We ran HSE on Tl₃NbO₄ (Imm2) (pressure: 6 GPa) and found that its calculated direct gap E_g,dir is 3.193 eV.